Computed values

Crystal, Symmetry, Theory, Electron effective mass [mₑ]
rutile NiF2, P4_2/mnm, GGA-PBE, 2.14